ordered MgMnS1.5Se0.5 (#12) by revPBE0 → calculated E_gap 3.38 eV
Fe8Rh3Pd2Ni3 (Amm2) by MACE-MPA-0 (machine-learned potential) (remark: without LO-TO splitting) → highest Γ-point phonon frequency 238 cm^-1
TiSi (titanium monosilicide) (#221) by DFT-r2SCAN → cell volume per atom 14.9 Å³/atom
SnAgCu4 (#5) by DFT-r2SCAN → density ρ 9.396 g/cm3, mean nearest-neighbour (NN) spacing 2.612 Å, cell length a 8.017 Å, b-axis lattice constant 4.766 Å, cell length c 5.261 Å, β (conventional cell) 122.3 °
TiNbMn4 (F-43m) by DFT-r2SCAN (remark: doubtful) → formation energy per atom -0.04 eV atom⁻¹
InAuCu2 (#123) by PET-OMat-S (machine-learned potential) (remark: without LO-TO splitting) → highest Γ-point phonon frequency 178 cm^-1
TiPb2O4 (#139) by GLLB-SC (remark: doubtful) → electron band mass 0.85 mₑ
Al2AgAu6 (#69) by DFT-r2SCAN (remark: doubtful: it includes the strain energy of another functional's geometry) → formation energy per atom -0.21 eV atom⁻¹
In2CO (#166) by optB88-vdW → density of electronic states g(E) within roughly 0.2 eV on either side of the Fermi level 0.148 states/eV per atom
GaCd2AgO4 (#40) by DFT-PBEsol → ΔE relative to the I-42m configuration 35.69 meV per atom
Ni9GeSb2 (P4/mmm) by PET-OMat-S (machine-learned potential) → lowest q = 0 optical phonon frequency ν_opt (minus sign if imaginary) 82.34 cm^-1
Ca2GeO4 (calcium orthogermanate) (#40) by MACE-MPA-0 (machine-learned potential) (remark: without LO-TO splitting) → highest Γ-point phonon frequency 707 cm^-1
C9H11ClN2O (#2), P = 2 GPa by HSE06+D3 → maximum distance from O to its first-shell neighbors 0.980 Å, relative change in volume ΔV/V_0 -11.08 %
ZnPd3Y2Si4 (#115), (001) in-plane biaxial strain of +2%, no out-of-plane cell relaxation by DFT-HSE06 → calculated E_gap 0.00 eV
Zr2GeBiTe2 (P-4m2) by MS-PBEl (remark: doubtful: it includes the strain energy of another functional's geometry) → formation energy per atom -0.68 eV atom⁻¹
CdYbLi (#187), -1.5% uniaxial strain parallel to [11-20] by DFT-PBEsol → cell volume per atom 23.9 Å³/atom
CrPbF6 (#87) by MACE-MPA-0 (machine-learned potential) (remark: doubtful; without LO-TO splitting) → highest Γ-point phonon frequency 460 cm^-1
NiRhVTa5 (#1), P1 chemical order, 58% hetero-pairs by PET-OMat-S (machine-learned potential) → formation energy per atom -0.18 eV atom⁻¹
Co2Ca2O5 (#123) by DFT-HSE06 (remark: not the ground state; doubtful) → formation energy per atom -1.89 eV atom⁻¹
Ag4Nb3 (#139) by DFT-r2SCAN → formation energy per atom 0.32 eV atom⁻¹
AgGaO2 (silver gallium oxide) (#156) by MGGAC → hole effective mass (harmonic mean over directions) 2.891 mₑ
PbFI, free-standing 2D crystal, +1% in-plane uniaxial strain perpendicular to the shortest lattice vector by SevenNet-0 (machine-learned potential) → strain energy E_s 0.334 meV per atom, uniaxial stress (tension positive) 0.357 N/m
ordered Mg0.25Zn0.75S0.25Se0.75 (#156) by SG4 → bulk modulus K 63 GPa
Ag2Pd5S (#107) by vdW-DF-C09 → formation energy per atom -0.13 eV atom⁻¹